First-principles data

compound	space group	system	functional	result
Sr3BiAs	Pmmn	electrons	HSE06+SOC	(PF/τ)_max (300 K, abs(S) ≥ 100 μV/K) 4.7 ×10¹⁰ W/(m K² s)
GaAlP2S8	P222	holes	r²SCAN+SOC	(PF/τ)_max (300 K) 5.5 ×10¹⁰ W/(m K² s); (PF/τ)_max (600 K) 12 ×10¹⁰ W/(m K² s); (PF/τ)_max (900 K) 15 ×10¹⁰ W/(m K² s)